When MgBa₂Se₂F₂ [#115] is calculated with GGA-PBEsol, the Voigt–Reuss–Hill shear modulus is 25.37 GPa, the modulus of elasticity (Hill average) is 64.97 GPa, the elastic modulus C11 is 93.37 GPa, the elastic modulus C12 is 23.30 GPa and the elastic modulus C13 is 37.11 GPa.
We ran r²SCAN on Cu₂Ag₂EuBaGe₄ [#21] and found that its formation energy per atom is -0.35 eV per atom.